Simulation summary

ordered Hg0.5Zn0.5S in No. 156, -1.6% [0001] uniaxial strain by Stillinger-Weber (force field) -> total energy per atom referenced to zero strain 1.665 meV per atom, stress along the uniaxial loading direction (positive for tension) -1.508 GPa
TaCr2 in P63/mmc, +2.4% biaxial strain in the (11-20) plane, other dimensions held by PET-OMAD-S (machine-learned potential) -> total energy per atom referenced to zero strain 19.56 meV per atom, average in-plane stress (σ_xx + σ_yy)/2 (tensile > 0) 9.474 GPa
arsenic telluride (As2Te3), 2D form, uniaxial strain of +0.75% parallel to the shortest primitive vector by PET-MAD-S 1.6+D3(BJ) (machine-learned potential) -> total energy per atom referenced to zero strain 0.233 meV per atom, uniaxial stress (tension positive) 0.241 N/m
HfTiGe2Si2 in C2, +1.2% biaxial strain in the (001) plane by MACE-MPA-0 (machine-learned potential) -> total energy per atom referenced to zero strain 3.690 meV per atom, average in-plane stress (σ_xx + σ_yy)/2 (tensile > 0) 3.001 GPa
Hf3ScTi4Si8 in No. 6, +0.8% biaxial strain parallel to (001) by PET-OMat-S (machine-learned potential) -> total energy per atom referenced to zero strain 1.926 meV per atom, average in-plane stress (σ_xx + σ_yy)/2 (tensile > 0) 2.329 GPa
RuPd2NiGe2 in No. 115, -0.5% biaxial strain parallel to (001) by PET-MAD-S 1.6 (machine-learned potential) -> total energy per atom referenced to zero strain 0.502 meV per atom, average in-plane stress (σ_xx + σ_yy)/2 (tensile > 0) -1.116 GPa
2H-WSe2 in P63/mmc, -1.2% uniaxial strain along [0001] by MACE-MPA-0+D3(BJ) (machine-learned potential) -> total energy per atom referenced to zero strain 0.820 meV per atom, stress along the uniaxial loading direction (positive for tension) -1.097 GPa
ordered Ta1.5Nb0.5O5 in No. 6, ε_biax = +1.6% in the (001) plane, all other strains zero by PET-MAD-S 1.6 (machine-learned potential) -> total energy per atom referenced to zero strain 7.804 meV per atom, average in-plane stress (σ_xx + σ_yy)/2 (tensile > 0) 5.406 GPa
Li16Nb2N8O in No. 148, -1.5% biaxial strain parallel to (11-20) by GGA-PBE -> total energy per atom referenced to zero strain 2.456 meV per atom, average in-plane stress (σ_xx + σ_yy)/2 (tensile > 0) -2.689 GPa
NaAg4Br5 in No. 12, ε_biax = +2.4% in the (001) plane, all other strains zero by GFN1-xTB (tight binding) -> total energy per atom referenced to zero strain 8.094 meV per atom, average in-plane stress (σ_xx + σ_yy)/2 (tensile > 0) 2.036 GPa
wurtzite magnesium telluride in No. 186, +3% biaxial strain parallel to (10-10) by GGA-PBEsol -> total energy per atom referenced to zero strain 9.324 meV per atom, average in-plane stress (σ_xx + σ_yy)/2 (tensile > 0) 1.507 GPa
Ba4PbSn5O15 in No. 123, ε_biax = +2% in the (001) plane, all other strains zero by PET-OMAD-S (machine-learned potential) -> total energy per atom referenced to zero strain 11.62 meV per atom, average in-plane stress (σ_xx + σ_yy)/2 (tensile > 0) 6.315 GPa
Nb2VN3 in No. 8, +1% [001] uniaxial strain by CHGNet 0.3.0 (machine-learned potential) -> total energy per atom referenced to zero strain 0.449 meV per atom, stress along the uniaxial loading direction (positive for tension) 1.321 GPa
ordered SnS0.5Se0.25Te0.25 in No. 12, +1% biaxial strain parallel to (100) by optB88-vdW -> total energy per atom referenced to zero strain 1.187 meV per atom, average in-plane stress (σ_xx + σ_yy)/2 (tensile > 0) 0.701 GPa
YRu2P2 in I4/mmm, +2% uniaxial strain along [001], other dimensions held by PET-OMat-S (machine-learned potential) -> total energy per atom referenced to zero strain 4.168 meV per atom, stress along the uniaxial loading direction (positive for tension) 3.762 GPa
MoRu9 in P-6m2, -1.5% biaxial strain in the (0001) plane, other dimensions held by PET-OMat-S (machine-learned potential) -> total energy per atom referenced to zero strain 14.09 meV per atom, average in-plane stress (σ_xx + σ_yy)/2 (tensile > 0) -11.22 GPa